Calculated properties

According to r2SCAN+rVV10 with HSE06 band edges, K on Mo's site in 2H-MoS2 (P63/mmc) (remark: not converged with the cell's size) has an acceptor ionization energy (0/-) of 0.37 eV and a transition level ε(0/-) measured down from the CBM of 1.10 eV.
According to DFT-PBEsol, the band of the rock of CH2 bonded to C and N (mixed with the rock of CH3 bonded to C; 2 modes per cell) at the reacting site after the step O-H* + O-Hf(NEtMe)3* → (O)2Hf(NEtMe)2* + HNEtMe (earlier: Hf(NEtMe)4 binds at O-H and loses NEtMe as HNEtMe) on a-SiO2 surface at a coverage of 4.1 OH/nm² (1.5 nm² cell) (remark: not checked against measurements; one small patch, and a learned potential made the glass; the product may have lower forms; rough, from few k-points) has a sum of the two in-plane components of the infrared intensity per cell of 9.5 km/mol.